Calculated properties

cubic Ni₃Fe in Fm-3m
functional: LDA
remark: doubtful: it includes the strain energy of another functional's geometry
relative total energy (R-3m phase taken as zero): 50.57 meV/atom

monoclinic SnO₂ in P2₁/c, at the lattice parameters of ZrO₂
functional: HSE06
calculated band gap: 2.3 eV
measured: unstrained SnO2 (tetragonal, P42/mnm): band gap = 3.6 eV